Simulation summary

When Te_S in zinc blende ZnS (F-43m, no. 216) is calculated with r²SCAN, the Bader charge of the Te atom in charge state 0 is -0.61 e.